Formula & Symmetry & Functional & Mean distance from Br to its nearest neighbour [Å] \\
\hline
CsTaOBrCl$_{3}$ & P1 & r²SCAN & 2.536 \\
KVBrCl$_{5}$ & Imm2 & r²SCAN & 2.477 \\